According to PET-OMAD-S (machine-learned potential), CaMg2Ir (space group Cmcm) has a lowest ω_opt(Γ) (< 0 if imaginary) of 51.56 cm^-1.